Calculated properties

According to r2SCAN with spin–orbit coupling, tetragonal La2BiO2 (I4/mmm) (r2SCAN-optimized geometry) has a Sharvin conductance per unit area through the (001) plane of 0.0185 ×10¹⁵ S/m², a Sharvin conductance per unit area through the (100) plane of 0.242 ×10¹⁵ S/m², a Sharvin conductance per unit area through the (110) plane of 0.306 ×10¹⁵ S/m², a Sharvin conductance per unit area through the (101) plane of 0.233 ×10¹⁵ S/m² and a Sharvin conductance per unit area through the (111) plane of 0.300 ×10¹⁵ S/m².